Calculated properties

Q: What does DFT-r2SCAN give for Ca2Zn3 [#71]?
A: The average volume per atom is 22.4 Å³ per atom.

Task: estimate the DFT-r2SCAN result for Sc4RhGa3 [#123].
Answer: average volume per atom 18.1 Å³ per atom

Task: estimate the DFT-r2SCAN result for BaCaAuO2Cl [#10].
Answer: average volume per atom 22.4 Å³ per atom

Task: estimate the PET-OMat-S (machine-learned potential) result for Co3Al4 [#12].
Answer: average volume per atom 13.0 Å³ per atom

Task: estimate the MACE-MPA-0 (machine-learned potential) result for ordered Zn1.5Cd0.5As2O7 [#1].
Answer: average volume per atom 13.0 Å³ per atom

Task: estimate the DFT-r2SCAN result for VNi2Si3 [#115].
Answer: average volume per atom 13.2 Å³ per atom

Task: estimate the DFT-PBEsol result for Be3ZnCd2Se3Te3 [#157].
Answer: average volume per atom 24.0 Å³ per atom

Task: estimate the DFT-HSE06 result for ordered In0.5Ga0.5As [#123].
Answer: average volume per atom 21.1 Å³ per atom

Task: estimate the DFT-r2SCAN result for YNiGe3 [Cmmm].
Answer: average volume per atom 17.9 Å³ per atom

Q: What does SOGGA give for CsRbKCdF5 [#44]?
A: The average volume per atom is 20.0 Å³ per atom.

Q: What does PET-OMat-S (machine-learned potential) give for InGa3Al2N3AsP2 [#1]?
A: The average volume per atom is 16.8 Å³ per atom.

Q: What does PET-MAD-S 1.6+D3(BJ) (machine-learned potential) give for potassium tribromide [#166]?
A: The average volume per atom is 44.7 Å³ per atom.